RbNiCl3 (space group Pm-3m) by r2SCAN+U+rVV10 -> magnetization M 0.00 Bohr magnetons per atom
Ba(BF4)2 (space group C2/m) by r2SCAN+rVV10 -> magnetization M 0.00 Bohr magnetons per atom
AlBS3 (space group C2/c) by HSEsol -> magnetization M 0.00 Bohr magnetons per atom
Ca2PtGe3 (space group P6/mmm) by r2SCAN -> magnetization M 0.00 Bohr magnetons per atom